Crystal	Symmetry	System	Theory	Remark	Calculated E_gap [eV]	expt.
α-quartz SiO2	P3121	(0001) surface, 7.3 Å film	HSE06@PBE	-	5.53	bulk SiO2 (quartz, P3121): band gap 9.0 eV (approximate)
lithium selenate (Li2SeO4)	P21/c	-	r2SCAN+rVV10	-	4.98	-
diamond-cubic Ge	Fd-3m	(111) surface, 13.1 Å film, hydrogen-capped	PBE	-	0.46	-
bismuth selenide (Bi2Se3)	-	freestanding sheet	HSE06	-	1.49	-
beta-silicon nitride	P63/m	(0001) face, 7.3 Å thick	HSEsol	-	3.18	bulk Si3N4 (amorphous): band gap 5.0 eV (approximate value)
Ge2Bi2S5	Cm	-	HSE06@PBE	-	0.96	-
Bi3SbTe6	Cm	-	HSE06@PBE	-	0.43	-
LiIn	Pm-3m	(110) surface, 14.2 Å film	optB86b-vdW	-	0.00	-
CoNiCu	-	(100) film, about 12 Å thick ({0001} on the underlying hexagonal axes), with Ir for the outermost Co	r2SCAN	-	0.00	-
Ni2Ti2GeSi	Pmn21	(100) face, 3.6 Å thick	LDA	-	0.15	-
Bi4Sb2Te9	C2/m	freestanding sheet, 1L	r2SCAN+D3(BJ)	-	1.03	-
Na6SO5	P3	-	PBEsol0	-	3.65	-
scandium monosulfide (ScS)	-	slab cut parallel to the (110) plane, approx. thickness 11 Å, Lu instead of the outermost Sc	r2SCAN	-	0.00	-
ZnHgMgTe3	P3m1	-	PBE+D3(BJ)	-	0.57	-
beta-Y2Si2O7	C2/m	(110) surface, 10.8 Å film	PBE0@PBE	-	6.63	-
Cd6Se3Te2S	Cm	-	HSE06@PBE	-	1.31	-
GeSi3	R3m	(11-20) face, film thickness: 9.7 Å, termination: H	HSE06@PBE	-	1.65	-
Cr2AsSb	P-6m2	-	BLYP	-	0.00	-
Al2CTe	R3m	(11-20) surface, 5.4 Å film	WC	doubtful: the gap is so narrow that the bands may be crossed or inverted	0.07	-
Ba3Al2Si2	Immm	(010) surface, 12.8 Å film	PBE	-	0.00	-
W2S3Se	Cm	freestanding sheet, 3L	LDA	-	0.91	-
AlGaInSbAs2	Pm	-	PBEsol	doubtful: the gap is so narrow that the bands may be crossed or inverted	0.03	-
CrPdSb2	-	slab cut parallel to the (10-10) plane, approx. thickness 7 Å, As instead of the outermost Sb	AM05	-	0.00	-
Zn4Pb3GeO8	-	sheet	AM05	-	2.06	-
In2TeSe	C2/m	-	rev-vdW-DF2	-	0.41	-
Hf4CN	Cmmm	(010) face, 7.5 Å thick	PBE	-	0.00	-
LiAgSe	F-43m	-	HSE06	-	1.20	-
TiTaRu2	P4/mmm	(110) surface, 4.3 Å film	r2SCAN+rVV10	-	0.00	-
ZrHfSr2O6	I4/m	-	rSCAN	-	4.33	-
PbMgO3	R3c	(11-20) face, 5.4 Å thick	HSE06	-	2.05	-
ZrHfP2I2	Pm	-	HSEsol	-	2.08	-
L12 Pd3Pt	Pm-3m	-	AM05	-	0.00	-